DFT results

## 15R-ZnS
GGA-PBE results
formation energy from the elements: -0.82 eV atom⁻¹
experimental value: ZnS (zincblende, F-43m): formation enthalpy = -206 kJ/mol (298.15 K)

## Mn2CuAuAs2 [P-4m2]
RPBE results
net spin moment: 1.17 μB per atom